{"formula": "MgYLa2O", "sg": "No. 123", "xc": "r2SCAN+rVV10", "cell volume per atom [Å3/atom]": 25.3}